DFT-PBE gives AlRe₂Y₂Sb (0 1 0) [Amm2, orthorhombic] (8.4 Å film) a density of electronic states g(E) within roughly 0.2 eV on either side of the Fermi level of 0.592 states/eV per atom.